Computed values

Within HSE, cesium silver iodide (Cs3Ag2I) (C2/c, #15) is found to have a crystal density of 3.417 g/cm³, a mean nearest-neighbour (NN) spacing of 3.904 Å, a unit-cell edge length a of 9.606 Å, a lattice parameter b of 16.62 Å, a c of 9.579 Å and a β (conventional cell) of 109.6 °.